First-principles data

monoclinic hafnium dioxide (No. 14), Sc$_{Hf}$–Ti$_{Hf}$ center, charge 0, spin 1/2, about C1 symmetry, nucleus: Hf with 7 O at 2.03 to 2.22 Å, 2.15 Å from the atom with the most spin by HSE (remark: a lower, rearranged state exists; the isotropic part lacks core polarization) => ¹⁷⁷Hf HFC principal value A$_{ii}$ (lowest in magnitude) -16.8 MHz, principal component of A(¹⁷⁷Hf) with the second-largest magnitude -17.7 MHz, largest-magnitude principal value of the ¹⁷⁷Hf hyperfine tensor -19.4 MHz